- La-Y-Ga compound La4YGa5 (space group #123): r²SCAN unscreened plasma frequency 3.40 eV, rms Fermi velocity ⟨v_F²⟩^(1/2) 5.07 ×10⁵ m/s, electrical resistivity times electron MFP 26.1 ×10⁻¹⁶ Ω m², minimum plasma frequency 2.74 eV, Drude plasma energy (maximum over directions) 3.69 eV, ρ_0λ along the best axis 21.7 ×10⁻¹⁶ Ω m²
- ScMgRh5P2 (scandium magnesium rhodium phosphide) (space group #123): r²SCAN unscreened plasma frequency 4.30 eV, rms Fermi velocity ⟨v_F²⟩^(1/2) 3.96 ×10⁵ m/s, electrical resistivity times electron MFP 11.4 ×10⁻¹⁶ Ω m², minimum plasma frequency 4.22 eV, Drude plasma energy (maximum over directions) 4.46 eV, ρ_0λ along the best axis 11.1 ×10⁻¹⁶ Ω m²
- Rb2U2ZrS6 (space group C2/m): r2SCAN+rVV10 unscreened plasma frequency 0.62 eV, rms Fermi velocity ⟨v_F²⟩^(1/2) 2.07 ×10⁵ m/s, electrical resistivity times electron MFP 312 ×10⁻¹⁶ Ω m², minimum plasma frequency 0.17 eV, Drude plasma energy (maximum over directions) 0.78 eV, ρ_0λ along the best axis 199 ×10⁻¹⁶ Ω m²
- Sr3Sc2ZrAs6 (space group C2/m): r2SCAN+rVV10 unscreened plasma frequency 3.16 eV, rms Fermi velocity ⟨v_F²⟩^(1/2) 4.87 ×10⁵ m/s, electrical resistivity times electron MFP 25.6 ×10⁻¹⁶ Ω m², minimum plasma frequency 2.47 eV, Drude plasma energy (maximum over directions) 3.46 eV, ρ_0λ along the best axis 21.4 ×10⁻¹⁶ Ω m²
- DyNi2Si2 (dysprosium nickel silicide) (space group #139): r²SCAN unscreened plasma frequency 5.06 eV, rms Fermi velocity ⟨v_F²⟩^(1/2) 4.76 ×10⁵ m/s, electrical resistivity times electron MFP 10.2 ×10⁻¹⁶ Ω m², minimum plasma frequency 4.58 eV, Drude plasma energy (maximum over directions) 5.91 eV, ρ_0λ along the best axis 8.17 ×10⁻¹⁶ Ω m²
- Sr2GaGeSe5 (space group Cmc21): r2SCAN+rVV10 unscreened plasma frequency 1.85 eV, rms Fermi velocity ⟨v_F²⟩^(1/2) 3.10 ×10⁵ m/s, electrical resistivity times electron MFP 48.9 ×10⁻¹⁶ Ω m², minimum plasma frequency 0.53 eV, Drude plasma energy (maximum over directions) 2.38 eV, ρ_0λ along the best axis 29.9 ×10⁻¹⁶ Ω m²
- Zr3Ni2Ga4 (space group C2/m): r²SCAN unscreened plasma frequency 2.60 eV, rms Fermi velocity ⟨v_F²⟩^(1/2) 2.93 ×10⁵ m/s, electrical resistivity times electron MFP 23.4 ×10⁻¹⁶ Ω m², minimum plasma frequency 1.97 eV, Drude plasma energy (maximum over directions) 2.93 eV, ρ_0λ along the best axis 18.2 ×10⁻¹⁶ Ω m²
- Ba2PdAu (space group Fm-3m): r²SCAN unscreened plasma frequency 4.46 eV, rms Fermi velocity ⟨v_F²⟩^(1/2) 6.88 ×10⁵ m/s, electrical resistivity times electron MFP 17.8 ×10⁻¹⁶ Ω m²
- Cs3Sb2 (cesium antimonide) (space group #15): r2SCAN+rVV10 unscreened plasma frequency 0.67 eV, rms Fermi velocity ⟨v_F²⟩^(1/2) 1.16 ×10⁵ m/s, electrical resistivity times electron MFP 135 ×10⁻¹⁶ Ω m², minimum plasma frequency 0.51 eV, Drude plasma energy (maximum over directions) 0.81 eV, ρ_0λ along the best axis 93.7 ×10⁻¹⁶ Ω m²
- Sr-Mg-In compound Sr2Mg5In5 (space group #47): r²SCAN unscreened plasma frequency 4.70 eV, rms Fermi velocity ⟨v_F²⟩^(1/2) 7.82 ×10⁵ m/s, electrical resistivity times electron MFP 18.4 ×10⁻¹⁶ Ω m², minimum plasma frequency 4.44 eV, Drude plasma energy (maximum over directions) 5.16 eV, ρ_0λ along the best axis 16.0 ×10⁻¹⁶ Ω m²
- Yb-Ni-Sn compound YbNiSn (space group #62): r²SCAN unscreened plasma frequency 2.85 eV, rms Fermi velocity ⟨v_F²⟩^(1/2) 2.54 ×10⁵ m/s, electrical resistivity times electron MFP 17.0 ×10⁻¹⁶ Ω m², minimum plasma frequency 2.20 eV, Drude plasma energy (maximum over directions) 3.37 eV, ρ_0λ along the best axis 11.9 ×10⁻¹⁶ Ω m²
- Sr-Ni-Au-Sn compound Sr2NiAuSn4 (space group #38): r²SCAN unscreened plasma frequency 4.28 eV, rms Fermi velocity ⟨v_F²⟩^(1/2) 7.05 ×10⁵ m/s, electrical resistivity times electron MFP 19.5 ×10⁻¹⁶ Ω m², minimum plasma frequency 3.17 eV, Drude plasma energy (maximum over directions) 4.80 eV, ρ_0λ along the best axis 15.2 ×10⁻¹⁶ Ω m²
- Y5Pd2As (space group I4/mcm): r²SCAN unscreened plasma frequency 1.93 eV, rms Fermi velocity ⟨v_F²⟩^(1/2) 2.67 ×10⁵ m/s, electrical resistivity times electron MFP 37.9 ×10⁻¹⁶ Ω m², minimum plasma frequency 1.91 eV, Drude plasma energy (maximum over directions) 1.96 eV, ρ_0λ along the best axis 37.8 ×10⁻¹⁶ Ω m²
- BaPdBiSb (space group Cmcm): r2SCAN+rVV10 unscreened plasma frequency 3.48 eV, rms Fermi velocity ⟨v_F²⟩^(1/2) 6.79 ×10⁵ m/s, electrical resistivity times electron MFP 29.3 ×10⁻¹⁶ Ω m², minimum plasma frequency 2.19 eV, Drude plasma energy (maximum over directions) 4.51 eV, ρ_0λ along the best axis 18.8 ×10⁻¹⁶ Ω m²
- Hf-Fe-Rh compound HfFe4Rh (space group #216): r²SCAN unscreened plasma frequency 3.46 eV, rms Fermi velocity ⟨v_F²⟩^(1/2) 3.00 ×10⁵ m/s, electrical resistivity times electron MFP 14.4 ×10⁻¹⁶ Ω m², degree of transport spin polarisation 26 %
- Sc2Pt12Ge7 (scandium platinum germanide) (space group #174): r²SCAN unscreened plasma frequency 2.43 eV, rms Fermi velocity ⟨v_F²⟩^(1/2) 3.89 ×10⁵ m/s, electrical resistivity times electron MFP 33.5 ×10⁻¹⁶ Ω m², minimum plasma frequency 2.40 eV, Drude plasma energy (maximum over directions) 2.49 eV, ρ_0λ along the best axis 32.4 ×10⁻¹⁶ Ω m²